First-principles data

interstitial H in amorphous In-Hf-Zn oxide (In:Hf:Zn = 3:1:2), mean over sites
functional: r2SCAN + transition-state theory
remark: a learned potential made the glass; not checked against measurements; in r2SCAN it would probably ionise first at some sites
lg(k/s⁻¹) at 100 °C of the lowest-barrier reaction turning metal-bound H into hydroxyl, q = -1: 0.1
lg(k/s⁻¹) at 250 °C of the lowest-barrier reaction turning metal-bound H into hydroxyl, q = -1: 3.8
lg(k/s⁻¹) at 400 °C of the lowest-barrier reaction turning metal-bound H into hydroxyl, q = -1: 5.9

the reaction Co(iPr-amd)2(g) + 2 SiH4(g) → CoSi2(s) + 2 CH3CH(CH3)NC(CH3)NC(CH3)CH3(g) + 5 H2(g), iPr-amd: N,N'-diisopropylacetamidinate
functional: optB88-vdW//rev-vdW-DF2
remark: this method missed its lab check, putting depositions too far uphill
electronic reaction energy ΔE_r: -0.80 eV
Gibbs free energy of reaction at 200 °C and 1 bar partial pressure of each gas: -3.80 eV
Gibbs free energy of reaction at 300 °C and 1 bar partial pressure of each gas: -4.34 eV
Gibbs free energy of reaction at 400 °C and 1 bar partial pressure of each gas: -4.89 eV

HfZrO4 (Pc, #7), Y–Al defect pair (Y_Zr–Al_Zr), polar orthorhombic phase, Hf and Zr in alternate (001) planes, charge -1, spin 1/2, about C1 symmetry, nucleus: O with 1 Hf at 2.05 Å, 1 Zr at 2.12 Å and 1 Y at 2.14 Å, 2.93 Å from the atom with the most spin
functional: HSE06
remark: this charge is never the stable one
N_p↑ − N_p↓ in the atom's PAW sphere: 0.018 electrons

clean TiN(100) surface, C atom (in C5H5; bonded to H and 2 C, and to Ti of the surface; one of 2 alike) of reacted NiCp2 (split into C5H5Ni (on N) and C5H5 (on Ti)), adsorbed at an areal density of 0.86/nm²
functional: RPBE ΔSCF on r2SCAN+rVV10 geometries
remark: its lab check passed, but had no case like this; other products may be lower
C 1s BE (vs. E_F, one-point calibration to experiment): 284.04 eV

pristine TiC(100), ordered monolayer of the thiol C10H5F17S (R-SH → RS* + ½ H2, R = 1H,1H,2H,2H-perfluorodecyl), packing density 3.06 molecules/nm², 2 per supercell
functional: rev-vdW-DF2
remark: this kind of calculation missed its lab check
ML thickness (top atom of uncoated substrate to top atom of film, leaving out H): 12.7 Å

gallium zinc oxide (amorphous, 5 Ga per 1 Zn), Ga atom (bonded to 5 O; 3.18 Å from the defect) at an O vacancy (charge +2; the missing O was bonded to 2 Ga and 1 Zn; nearest metals Ga at 1.8 Å, Zn at 2.4 Å, Ga at 2.5 Å, Ga at 3.2 Å and Ga at 3.5 Å)
functional: r²SCAN
remark: such values missed their lab check; a learned potential made the glass
nuclear quadrupole coupling constant C_Q of ⁷¹Ga: 15.0 MHz
asymmetry η_Q of the quadrupole coupling tensor: 0.54

ZrO2:(La,Cl) in the polar Pca2₁ phase, 3.12% cation-site La and 1.56% anion-site Cl, at zero stress, one Zr31LaO63Cl SQS realization, spatially uniform switching, roles of polar and spacer layers exchanged
functional: r²SCAN
remark: the same calculation in r2SCAN+rVV10 missed its lab check; another path to the same state is lower; real films switch at far lower fields
forward intrinsic coercive field (maximum-slope estimate from the switching path): 10.4 MV/cm
intrinsic coercive field from max. dE/dP along the path, backward switching: 6.6 MV/cm

bare rutile SnO2(110), ordered monolayer of the phosphonic acid C7H9O3P (R-PO(OH)2 → RPO3H* + H*, R = benzyl, H* on a surface anion), packing density 2.33 molecules/nm², 1 per supercell
functional: rev-vdW-DF2
remark: this kind of calculation missed its lab check; sensitive to the slab's thickness; protons moved, so the layer isn't quite the equation's product
ML thickness (top atom of uncoated substrate to top atom of film, leaving out H): 5.0 Å

an extra Pt atom in amorphous ZrB2, relaxed from the largest voids, mean over sites
functional: RPBE on r2SCAN geometries
remark: not checked against measurements; a learned potential made the glass
dissolution energy relative to bulk Pt: -0.78 eV

Ta2C (P-3m1), Rh migration by the vacancy mechanism, on Ta's site, paired with a vacancy of Ta
functional: r²SCAN
magnetic moment of Rh at the transition state: 0 Bohr magnetons
V_rel (saddle point): -6.0 Å3
shortest Rh–C separation in the transition-state geometry: 2.21 Å
shortest Rh–Ta separation in the transition-state geometry: 2.70 Å

decomposition of surface-bound RhCl(PF3)2 to surface-bound Rh(PF3)2 and Cl on Rh(111) with 6.4 coadsorbed CH3 per nm², 1.57 nm² of surface per periodic cell
functional: r2SCAN+rVV10//rev-vdW-DF2
remark: the same calculation in rev-vdW-DF2 missed its lab check on clean surfaces' barriers; the saddle has no imaginary mode on a rigid slab; any barrier to entering the layer is left out; the slab's lower magnetic state isn't used
transition-state energy referenced to the vapor-phase reactant: -2.77 eV

Ru (P63/mmc), Mo-H pair (Mo on Ru's site and interstitial H), 96-site supercell
functional: RPBE on rescaled r2SCAN geometries
remark: not checked against measurements; only an order of magnitude, with no vibrational entropy
log₁₀ K_eq for the pairing reaction X + Y ⇌ XY at 100 °C (dilute limit, concentrations normalized per host atom): 1.7
log₁₀ K_eq for the pairing reaction X + Y ⇌ XY at 400 °C (dilute limit, concentrations normalized per host atom): 1.5